DFT results

We ran ωB97M-V//ωB97X-D3(BJ) on the gas-phase dissociative ionization e⁻ + YCl2(NHMe) → YCl(NHMe) + Cl⁺ + 2 e⁻ (remark: not checked against measurements) and found that its reaction threshold energy from thermochemistry at 0 K is 18.45 eV.
We ran ωB97M-V//ωB97X-D3(BJ) on the gas-phase electron-impact dissociative ionization IrH2Cl2 + e⁻ → H⁺ + IrHCl2 + 2e⁻ (remark: not checked against measurements) and found that its reaction threshold energy from thermochemistry at 0 K is 16.16 eV.
We ran DD-RSH-CAM on a Pd dopant on a B site (PdB) in h-boron nitride [P6<sub>3</sub>/mmc] and found that its no-phonon line energy for hole trapping by the defect in charge state -1 is 3.39 eV, its E<sub>rel</sub> (h⁺ capture at q = -1) is 0.52 eV, its mean phonon energy E<sub>ph</sub> for capture of a hole by the -1 charge state is 113 meV, its lower-bound estimate of the Huang–Rhys parameter S for hole trapping in charge state -1 is 4.6, its classical activation barrier to radiationless hole capture at a centre of charge -1 is 3.95 eV and its peak photon energy emitted if hole capture by the -1 charge state is radiative is 2.87 eV.
When SiH<sub>3</sub>I_ad → SiH<sub>3</sub>_ad + I_ad on δ-Ni<sub>2</sub>Si (100) (Ni-terminated, axes b < a < c) is calculated with rev-vdW-DF2 (remark: it probably has a faster way to split), the transition-state Si–I bond length for the bond being broken is 3.49 angstrom, the ν<sub>imag</sub> of the transition state (magnitude, slab frozen) is 135 cm-1, the net Bader charge of the adsorbate at the transition state is -0.03 e and the ZPVE correction to the forward barrier height is -0.01 eV.
When the Li + Re system (two neutral atoms in free space) (lowest electronic state found, relative to the separated-atom limit) is calculated with scalar-relativistic LDA (remark: not checked against measurements), the interatomic potential energy U(r) at r = 0.125 Å is 9386.1 eV, the interatomic potential energy U(r) at r = 0.15 Å is 6685.2 eV, the interatomic potential energy U(r) at r = 0.2 Å is 3690.6 eV, the interatomic potential energy U(r) at r = 0.25 Å is 2239.5 eV, the interatomic potential energy U(r) at r = 0.3 Å is 1461.6 eV and the interatomic potential energy U(r) at r = 0.35 Å is 998.8 eV.
When perovskite SrTiO3 with 1 Y for Ti and 1 interstitial H in 4 formula units (lowest arrangement found, stress-free, space group P1) is calculated with r2SCAN+rVV10 (remark: not checked against measurements), the Ti-site ECoN is 5.3, the largest deviation of Ti from its ideal lattice site is 0.25 angstrom, the average bond length d<sub>av</sub> of Y is 2.218 angstrom, the smallest nearest-neighbor distance around Y is 2.187 angstrom, the Y-site ECoN is 6 and the largest deviation of Y from its ideal lattice site is 0.07 angstrom.
When the reaction GaCl3(g) + H* → GaCl2* + HCl(g) (exchange with a surface group; the molecule's Cl atom bonds to the surface group's H atom, and the rest of the molecule stays on the surface) at a surface Ga atom on H/GaN(0001) (H on 3 of every 4 surface atoms, 1.05 nm² slab cell) is calculated with transition-state theory on rev-vdW-DF2//r2SCAN+rVV10 (remark: not checked against measurements; a lower path may exist), the log10(rate/s⁻¹) per free site from the gas at 1 Torr, 700 °C is 1.1, the log10(rate/s⁻¹) per free site from the gas at 1 Torr, 900 °C is 1.3, the log10(rate/s⁻¹) per free site from the gas at 1 Torr, 1100 °C is 1.5, the log10 of the rate coefficient in s⁻¹ for crossing the barrier out of the adsorbed state at 700 °C is 5.7, the log10 of the rate coefficient in s⁻¹ for crossing the barrier out of the adsorbed state at 900 °C is 7.0 and the log10 of the rate coefficient in s⁻¹ for crossing the barrier out of the adsorbed state at 1100 °C is 7.9.
When the reaction MoCl5(g) + 9 SiH3Cl(g) → MoSi2(s) + 7 SiCl2(g) + 27/2 H2(g) is calculated with ωB97M-V with measured sublimation enthalpies and rev-vdW-DF2's formation energy of the solid (remark: this method missed its lab check), the heat of reaction at 298 K (ΔH) is 3.01 eV.
When gaseous CH3C(CH2)CCH (10 Pa in 100 Pa of N2) is calculated with unimolecular rate theory on PBE0-D3(BJ) (remark: the same calculation in ωB97M-V missed its lab check on main-group rates; faster routes may be missing), the log10 of an upper bound on the summed rates of all one-step unimolecular decomposition channels in s⁻¹ at 100 °C is -31.8, the log10 of an upper bound on the summed rates of all one-step unimolecular decomposition channels in s⁻¹ at 200 °C is -21.1, the log10 of an upper bound on the summed rates of all one-step unimolecular decomposition channels in s⁻¹ at 300 °C is -14.1, the log10 of an upper bound on the summed rates of all one-step unimolecular decomposition channels in s⁻¹ at 400 °C is -9.2 and the conservative (lower-bound) decomposition temperature, total one-step unimolecular rate of 0.01 s⁻¹ is 635 °C.
When SrCu [P6<sub>3</sub>/mmc] (crystal structure from r2SCAN) is calculated with HSE06 hybrid DFT (remark: without dispersion, so weakly bound layers or chains may lie too far apart), the Fermi velocity averaged over the Fermi surface is 7.33 ×10⁵ m/s.
We ran r2SCAN ΔSCF on a Hf atom (bonded to 6 O at 1.99 to 2.24 Å and 1 Cl at 2.90 Å; bonded to the added Cl; 3.0 Å into the amorphous HfO2 from the electrode's outer plane) at Cl on N's site (in the electrode's outer plane) in a stack of TiN(001)/amorphous HfO<sub>2</sub>/TiN(001) with an excess of 5.2 O atoms nm⁻² (remark: atoms' shifts narrowly missed their lab check; one small model of the interface; the stack has a lower, rebuilt form; includes a wider rearrangement of the stack; atoms move off their sites; the shift's zero is unsure by a few tenths of an eV; the frozen core made Hf's shifts 21% too large in test molecules) and found that its Hf 4f binding energy shift with respect to the average in defect-free amorphous HfO<sub>2</sub> at 3–5.5 Å from the metal is 0.34 eV.
When the reaction AsH2C(CH3)3(g) → AsHC(CH3)3* + H* (dissociative adsorption) at the two atoms of the upper terrace's last dimer (bare Si and bare Si) on clean Si(001)-2×1 with rebonded SB steps (4.73 nm² cell) is calculated with r2SCAN+rVV10 (remark: a bare dimer is flat rather than buckled in some state; other bonds change too; the steps were kept buckled, though a level form with spins is lower in some methods), the ΔZPE‡ (transition state minus adsorbed state) is -0.07 eV and the ZPE contribution to the adsorption energy of the precursor state before reaction is 0.02 eV.